Computed values

r2SCAN gives eulytite-type bismuth germanate an occupation n_4p per Ge atom of 1.0, an occupied Ge 4p band center relative to the valence band maximum of -3.98 eV, an occupation n_2p per O atom of 5.0 and an occupied O 2p band center relative to the valence band maximum of -2.41 eV.

r2SCAN predicts that Pt12Si5 (space group I4/m) has a closest Pt–Si contact distance of 2.40 angstrom.

r2SCAN gives RhVMg (space group P4/nmm) a formation energy from the elements of -0.43 eV atom⁻¹.

r2SCAN predicts that PtPdCoV (space group I-4m2) has a ρλ product along the least favorable axis of 16.7 ×10⁻¹⁶ Ω m² and a transport spin polarisation of 19 %.

r2SCAN+rVV10 predicts that Y8Ge3AsTe4 (space group R-3m) has a computed band gap of 0.00 eV.

r2SCAN+U gives W14Na5O44 (space group P-1) a closest W–O contact distance of 1.70 angstrom and a closest Na–O contact distance of 2.16 angstrom.

r2SCAN predicts that RuHfInO6 (space group P42nm) has an occupation n_4d per Ru atom of 5.5, an occupied Ru 4d band center relative to the valence band maximum of -4.16 eV, an occupation n_2p per O atom of 4.9 and an occupied O 2p band center relative to the valence band maximum of -2.90 eV.

r2SCAN gives ZnRh2B2 (space group I4/mmm) a real relative permittivity (n² − k²) at 633 nm of 11 and an imaginary part of the dielectric function at 633 nm of 13.

r2SCAN predicts that ZrNp3Rb2O12 (space group R-3m) has a formation energy from the elements of -3.00 eV atom⁻¹.

r2SCAN predicts that Zn3Tb (space group Pnma) has an interband contribution to ε_2 at 3 eV of 16 and an interband contribution to ε_2 at 5 eV of 7.2.

HSE06 gives wurtzite manganese(II) oxide a computed band gap of 1.96 eV. Experiment gives MnO (Fm-3m) a band gap of 3.6 eV (298 K).

r2SCAN gives FeTi2Sb (space group P21/m) a principal EFG component V_zz at the Fe site of -3.30 ×10²¹ V/m², an asymmetry parameter of the electric field gradient at Fe of 0.68, a principal EFG component V_zz at the Sb site of 9.43 ×10²¹ V/m², an asymmetry parameter of the electric field gradient at Sb of 0.15, a modulus of the antimony nuclear quadrupole coupling e²Qq/h of 124 MHz and a highest ν_NQR(Sb) of 37.0 MHz.